First-principles data

Rh_Ca in fluorite calcium fluoride was studied in HSE (remark: a further charge may be stable), where its lowest thermodynamically stable charge state equals -3 e. The Ga_Al–Hᵢ center in alpha-aluminum oxide (most stable configuration of each charge state) was studied in DD-r2SCAN (remark: not checked against measurements), where its defect relaxation volume in charge state -1 at E_F = E_VBM equals 7.6 Å^3, its relaxation volume ΔV_rel of the -1 charge state, Fermi energy at the conduction band edge equals -0.5 Å^3, its linear strain dependence of the formation energy under in-plane biaxial tension on (001), defect charge -1, Fermi level pinned at the valence band edge equals -449 meV/% and its strain derivative of the defect formation energy under uniaxial tension along [100], charge state -1, Fermi level at the VBM equals -158 meV/%. Within LAK ΔSCF on r2SCAN geometries, an O atom (bonded to 1 Hf at 2.07 Å and 3 Ti at 2.09 to 2.34 Å; 2.9 Å from the defect's centre; 1.3 Å outside the electrode's outer plane that the polarization points towards) at Cl on N's site (0.9 Å into the electrode from the electrode's outer plane that the polarization points towards) in a stack of TiN(111)/Hf₀.₅Zr₀.₅O₂ (orthorhombic)/TiN(111) + 5.6 O/nm² (remark: atoms' shifts narrowly missed their lab check; one small model of the interface; the oxide has a head-to-head domain wall; the shift's zero is unsure by a few tenths of an eV) is found to have an O 1s binding-energy shift relative to the defect-free orthorhombic Hf₀.₅Zr₀.₅O₂ mean line, 3–5.5 Å from the metal interface of -0.36 eV. Within HSE06 on r2SCAN geometries, BP (F-43m) with Si on 1.56% of the B sites (6.7×10²⁰ cm⁻³) (periodic array of neutral dopants, at the undoped r2SCAN lattice, no spin-orbit coupling) (remark: this method missed its lab check) is found to have a m*_opt (undoped host, rigid bands, same electron concentration) of 0.371 m_0 and a bare plasma energy for the same number of electrons in the rigid bands of the undoped host of 1.58 eV. the reaction Zr(N(CH3)2)(Cp)* → Zr(N(CH3)2)* + (Cp)* on Al-terminated D023-ZrAl3(110) was studied in harmonic transition-state theory on optB88-vdW//rev-vdW-DF2 (remark: the same calculation in rev-vdW-DF2 missed its lab check on barriers), where its log10(k_1/s⁻¹), forward step, T = 200 °C equals -8.4, its log10(k_1/s⁻¹), forward step, T = 300 °C equals -4.4, its log10(k_1/s⁻¹), forward step, T = 400 °C equals -1.5 and its log10 k_b (s⁻¹ per site, unit coverages) at 300 °C equals 8.0. Clᵢ in zinc blende boron nitride (charge state +1, free-carrier scattering neglected, defect concentration 1 × 10²⁰ cm⁻³, T = 300 K, RTA) was studied in r2SCAN + T-matrix and Boltzmann transport (remark: this method missed its lab check on dopants that give free carriers; the defect's scattering is probably a little low; may not be converged in the phonon mesh; rough, as a distortion around the defect is nearly unstable), where its phonon frequency at 50% thermal conductivity accumulation equals 12 THz and its phonon mean free path (MFP) at which cumulative κ reaches 50% of the total equals 60 nm. Within LAK on r2SCAN geometries, R3m InGaZnO₄ with 11.1% of the Zn atoms replaced by Re (1.4×10²¹ cm⁻³) (crystal whose Ga and Zn sit in distinct layers, charge-neutral dopants in a periodic supercell, lattice of the undoped host from r2SCAN, local symmetry 1, spin-orbit omitted) (remark: not checked against measurements; another form is close in energy, and other methods may prefer it) is found to have a Fermi velocity relative to that of the undoped band, corrected for supercell zone folding of 0.95, a spectral weight of the unfolded band at the Fermi surface of 93 %, a proportion of the band's wavefunction weight on Re sites at E = E_F of 4.0 % and a projected weight of the undoped band on the atom to be replaced, at the Fermi surface of 0.9 %. the reaction RuCp2(g) + 8/3 HCHO(g) → Ru(s) + 5 C2H2(g) + 8/3 CO(g) + 8/3 H2(g) was studied in rev-vdW-DF2 (remark: this method missed its lab check, putting depositions too far uphill), where its E_elec(products) − E_elec(reactants) equals 11.68 eV, its Gibbs reaction energy at 200 °C, all gases at 1 bar each equals 5.81 eV, its Gibbs reaction energy at 300 °C, all gases at 1 bar each equals 4.77 eV and its Gibbs reaction energy at 400 °C, all gases at 1 bar each equals 3.72 eV.